Calculated properties

Calculations on ThCr2Si2-type BaCu2S2 with DFT-PBEsol yield a C33 of 125.7 GPa, a C44 of 31.48 GPa, a Poisson's ratio (Voigt–Reuss–Hill average) of 0.301, a longitudinal wave speed cL in a polycrystal of 4.562 km s⁻¹, a transverse acoustic velocity vT in polycrystalline form of 2.433 km s⁻¹ and a Debye temperature ΘD from the average sound velocity of 307.1 K.
With DFT-PBEsol, we obtain for wurtzite ZnO (space group P63mc) (+1.2% biaxial strain in the (0001) plane) a C33 of 193.6 GPa, a C44 of 37.57 GPa, an E_strain of 1.732 meV per atom, an average of the two in-plane principal stresses (tension taken as positive) of 2.541 GPa, a Poisson's ratio (Voigt–Reuss–Hill average) of 0.368 and a longitudinal wave speed cL in a polycrystal of 5.838 km s⁻¹. Measurements on unstrained ZnO (hexagonal, point group 6mm, P63mc) find a longitudinal speed of sound of 6400 m/s (single crystal, extensional mode). Measurements on unstrained ZnO (wurtzite, P63mc) find a C44 of 44.3 GPa and a Poisson's ratio of 0.35 (single crystal, average computed from measured stiffnesses). Measurements on unstrained ZnO (zincite, P63mc) find a C33 of 218 GPa (single crystal, 298 K).